Computed values

With r2SCAN+rVV10, we obtain for BaCa<sub>2</sub>SbP [P4mm] a DOS effective mass m<sub>d</sub>* of the conduction band of 0.60 m_e, a CB effective density of states at room temperature of 1.2e+19 per cm³, an energy separation between the two lowest conduction bands of 0.16 eV, a hole effective mass of 1.8 m_e, a m<sub>dh</sub>* of 3.1 m_e and a valence band effective density of states N<sub>v</sub> at room temperature of 1.4e+20 per cm³.
With HSE06, we obtain for RaWF<sub>6</sub> [C2/m] a calculated band gap E<sub>g</sub> of 2.2 eV.
Calculations on MnNiSi<sub>2</sub> [P2<sub>1</sub>] with r2SCAN yield a C11 of 332 GPa, a C12 of 118 GPa, a C13 of 109 GPa, a C22 of 348 GPa, a C23 of 109 GPa and a C33 of 316 GPa.
Calculations on Sr<sub>3</sub>AuSn<sub>3</sub>Bi<sub>2</sub> [P-62m] with r2SCAN+rVV10 yield a R(450 nm) of 59 %, a R(550 nm) of 49 %, a R(633 nm) of 47 % and a R(650 nm) of 46 %.
With r2SCAN, we obtain for Ag2GaAlS4 [I-4] a ΔE(VB1–VB2) of 0.22 eV.
Calculations on RhPt<sub>2</sub>Zn [P4/mmm] with r2SCAN yield a R(450 nm) of 62 %, a R(550 nm) of 65 %, a R(633 nm) of 65 % and a R(650 nm) of 65 %.
Calculations on Ac<sub>2</sub>CdN<sub>2</sub>Br<sub>2</sub> [C2/m] with HSE06 yield a calculated direct band gap of 3.74 eV, a calculated band gap with SOC of 3.43 eV and a calculated direct band gap with SOC of 3.70 eV.
Calculations on Ba3Au4Ga2 [C2/m] with r2SCAN yield a L* value of 80, a CIELAB a* of -1, a CIE b* of 13 and a CIELAB chroma C* of 13.
Calculations on ScRh<sub>6</sub>Si<sub>4</sub> [P-6m2] with r2SCAN yield an average partial charge on scandium by Bader partitioning of 1.71 e, an average partial charge on rhodium by Bader partitioning of -0.80 e and an average partial charge on silicon by Bader partitioning of 0.77 e.
With r2SCAN, we obtain for Bi<sub>2</sub>GaO<sub>5</sub> [C2/c] a C44 of 47.5 GPa, a C55 of 43.6 GPa, a C66 of 25.0 GPa, a C15 of -1.5 GPa, a C25 of 3.6 GPa and a C35 of 25.1 GPa.
Calculations on TiTaSbO<sub>6</sub> [P-31c] with r2SCAN yield an EFG tensor eigenvalue V<sub>zz</sub> for Ti of 0.82 ×10²¹ V/m², a Ti quadrupolar asymmetry parameter η<sub>Q</sub> of 0.00, a size of the Ti NMR quadrupolar coupling C<sub>Q</sub> of 4.88 MHz, a highest zero-field quadrupole resonance frequency of the Ti nuclei of 1.05 MHz, an EFG tensor eigenvalue V<sub>zz</sub> for Ta of 10.9 ×10²¹ V/m² and a Ta quadrupolar asymmetry parameter η<sub>Q</sub> of 0.00.
Calculations on CaAlPO [Pmc2<sub>1</sub>] with r2SCAN yield a mean Bader basin volume V<sub>Bader</sub> of Ca of 14.0 Å³, a mean Bader basin volume V<sub>Bader</sub> of Al of 4.9 Å³, a mean Bader basin volume V<sub>Bader</sub> of P of 39.8 Å³ and a mean Bader basin volume V<sub>Bader</sub> of O of 17.4 Å³.